{"formula": "ScZrRuCu", "sg": "F-43m", "xc": "mBEEF", "ΔEf [eV/atom]": -0.48}
{"formula": "barium aluminum niobate", "sg": "Fm-3m", "xc": "LDA", "remark": "doubtful", "hole effective mass (harmonic mean over directions) [m_0]": 1.206}
{"formula": "YVSe₄", "sg": "I4₁/amd", "xc": "r²SCAN", "density [g/cm³]": 4.538, "mean nearest-neighbor separation [Å]": 2.370, "lattice parameter along the a axis [Å]": 9.384, "unit cell dimension c [Å]": 7.575, "mean first-shell distance at the Se site [Å]": 2.254}
{"formula": "Au₂Cu₃AgIn₂", "sg": "C222", "xc": "PBEsol", "density [g/cm³]": 12.11, "mean nearest-neighbor separation [Å]": 2.773, "lattice parameter along the a axis [Å]": 5.612, "b lattice parameter [Å]": 7.990, "unit cell dimension c [Å]": 5.637, "Cu-site bond length averaged over the 12 nearest neighbours [Å]": 2.813}
{"formula": "RbInSbH", "sg": "P3m1", "xc": "r²SCAN", "volume per atom [Å³/atom]": 29.9}
{"formula": "CaGa2SiN4", "sg": "I-42m", "xc": "r²SCAN", "ΔEf [eV/atom]": -0.93}
{"formula": "Y₄LaAl₅", "sg": "P4/mmm", "xc": "PBEsol", "mean density of states in a window of roughly ±0.2 eV centred on EF [states/eV per atom]": 0.362, "shear modulus (VRH average) [GPa]": 38.02, "isotropic Young's modulus in the Voigt–Reuss–Hill (VRH) scheme [GPa]": 95.40, "single-crystal elastic constant C11 [GPa]": 86.42, "single-crystal elastic constant C12 [GPa]": 52.66, "single-crystal elastic constant C13 [GPa]": 54.84}
{"formula": "SrLaAuSTe2", "sg": "Cmcm", "case": "+0.8% biaxial strain in the (001) plane", "xc": "PET-OMat-S (machine-learned potential)", "strain energy [meV/atom]": 0.944, "average in-plane stress (tensile positive) [GPa]": 0.631}